First-principles data

Be-for-W substitution in amorphous W₃₉Si₂₃N₃₈ (avg. over sites) was studied in RPBE on r²SCAN geometries (remark: not checked against measurements; a learned potential made the glass; sites were chosen for an easy hop of the host's atom), where its barrier to hop into a neighbouring W vacancy equals 0.45 eV.
an V atom occupying an W site in amorphous W₅₀Si₂₀N₃₀ (avg. over sites) was studied in r2SCAN (remark: not checked against measurements; a learned potential made the glass; other atoms move most in some hops; sites were chosen for an easy hop of the host's atom), where its barrier to hop into a neighbouring W vacancy equals 1.20 eV.